| Compound | Space group | Case | Functional | Work function Φ [eV] |
|---|---|---|---|---|
| Al1 Cu1 Ni2(110) surface | Pmm2 | 4.2 Å slab | PBE | 4.8 |
| Co1 Ga2 Ru1(110) surface | P4/mmm | 4.1 Å slab | PBE | 4.7 |
| C16 Zr₂Ni(101) surface | I4/mcm | 4.1 Å slab | PBE | 3.6 |
| C1 Hf2 Si1(100) surface | Imm2 | 4.6 Å slab | r2SCAN | 4.0 |
| Mg2Si | Fm-3m | (110) surface, 6.7 Å film | PBE | 4.1 |
| Hf1 N2 Ti1(110) surface | P4/mmm | 8.8 Å slab | PBE | 2.3 |
| Hf1 Ti3(0001) surface | P6₃/mmc | 4.7 Å slab | r2SCAN | 4.0 |
| Ga3 Lu1(111) surface | Pm-3m | 9.6 Å slab | LDA | 4.3 |
| Ni1 Ru1(110) surface | P4/mmm | 10.9 Å slab | PBEsol | 5.0 |
| 1T-cobalt ditelluride | - | 2D form, 3-layer stack | r2SCAN | 5.1 |
| WTaSi4 | Cmmm | (100) surface, 4.6 Å film | PBE | 4.4 |
| FeOCl (iron oxychloride) | Pmmn | 2D form, 2-layer stack | LDA | 6.6 |